Computed values

[r²SCAN+rVV10] Mg5Zn3Ta4O18 (space group P3): calculated density = 6.85 g/cm³, E_compound − E_competing phases = 10 meV per atom